Calculated properties

According to r²SCAN, Ta16AlGa in C2/m (remark: doubtful: it includes the strain energy of another functional's geometry) has a mixing enthalpy with respect to I4/mmm Ta8Al and I4/mmm Ta8Ga of 1.005 meV/atom.
At the MACE-MPA-0+D3(BJ) (machine-learned potential) level, a neutral Br vacancy in Ga2Te2BrI in Cm (36-atom cell, from the pure elements) shows a formation energy E_f of 2.5 eV.
At the HSEsol level, titanium ruthenium antimonide (Ti5Ru6Sb) in Immm, no. 71 shows a computed energy band gap of 0.0 eV.
According to MS1, a N dopant on a C site (next to 2 Ta and 4 Ti) in titanium tantalum carbide (Ti5Ta3C4) in Cm, no. 8 (sublattice concentration 1/8) (remark: doubtful: it includes the strain energy of another functional's geometry) has a substitutional energy of -1.4 eV.
At the r²SCAN level, CdZn4O5 in I-4 shows a harmonic mean of the directional hole effective masses of 0.409 m_e.
According to HSE06, an As dopant on a S site in Cs2SeS2 in Cmc21, no. 36 (sublattice concentration 1/12) has a computed largest E_g near the Fermi energy of 1.537 eV, a computed energy gap between occupied and unoccupied states of 1.537 eV, a total spin magnetic moment of the cell of 1 μ_B and a largest local magnetic moment (spin contribution) of 0.313 μ_B.
At the HSE06 level, Te substituting for P in GaAl4P4As in I-4 (1 in 16) shows a computed largest E_g near the Fermi energy of 2.072 eV and a computed energy gap between occupied and unoccupied states of 0.000 eV.
At the r²SCAN level, a (110)-oriented surface of Sc5Ru4Rh intermetallic in P4/mmm, no. 123 (film thickness 9.0 Å) shows a near-Fermi-level density of states (DOS, window half-width ≈ 0.2 eV) of 0.787 states/eV per atom.
According to r²SCAN, a neutral vacant Cr site in chromium nickel antimonide (CrNi6Sb) in P4/mmm, no. 123 (32-atom cell, chemical potentials of the pure elements) (remark: doubtful: the cells may be in different spin or electronic states, so their differences needn't come from the stated change) has a formation energy E_f of 1.7 eV.
According to HISS, neutral antisite Mn on the S sublattice in zirconium manganese sulfide (Zr6MnS2) in P31m, no. 157 (cell size N_atoms = 27) has a largest local magnetic moment (spin contribution) of 4.301 μ_B.
At the r²SCAN level, the (100) surface of ScAgAs2 in P4/nmm (9.6 Å film) shows a near-Fermi-level density of states (DOS, window half-width ≈ 0.2 eV) of 0.284 states/eV per atom.
According to r2SCAN+D3(BJ), a two-dimensional (2D) nanosheet of ScTeI in P3m1, no. 156 (4-layer) (remark: doubtful) has an IP of 3.6 eV.